DFT results

Task: estimate the WC result for Sr2N (R-3m) (+0.8% uniaxial strain along [0001]).
Answer: volume 28 Å³ per atom

Task: estimate the PET-OMAD-S (machine-learned potential) result for ordered Mg₀.₅Zn₀.₅O (Pm, monoclinic) (under biaxial strain of -1% in the (010) plane).
Answer: volume 12 Å³ per atom

Task: estimate the PBE+D3(BJ) result for the thallium indium phosphide TlIn₂P₃ (P3m1, trigonal) (ε_[11̄00] = +4.5%, uniaxial).
Answer: energy relative to the unstrained cell 12.51 meV/atom and uniaxial stress, positive in tension 3.461 GPa

Q: What does DFT-PBEsol give for Cr2MnSb3 (P-3m1) (+1% biaxial strain in the (0001) plane)?
A: The density of states within about 0.4 eV of the Fermi level is 0.629 states/eV per atom, the spin polarisation near the Fermi level is 9.74 %, the largest spin moment on one atom is 2.826 μB, the energy relative to the unstrained cell is 1.922 meV/atom and the mean in-plane stress, positive in tension is 1.648 GPa.

Task: estimate the GW (G0W0@PBE) result for CuPt-ordered Ga₀.₅Al₀.₅As.
Answer: calculated smallest direct gap 1.724 eV

Q: What does PET-MAD-S 1.6 (machine-learned potential) give for the lithium tantalum niobium oxide Li₂TaNbO₆ (R3, rhombohedral) (ε_[0001] = -1.5%, uniaxial)?
A: The volume is 10 Å³ per atom.

Task: estimate the WC result for the lithium zirconium tungsten oxide Li₂ZrWO₆ (P4/m, tetragonal).
Answer: calculated smallest direct gap 2.151 eV

Task: estimate the DFT-PBE result for the barium strontium titanium oxide BaSrTi₂O₆ (P4mm, tetragonal).
Answer: lowest optical phonon at the zone centre (negative if imaginary) -97.30 cm⁻¹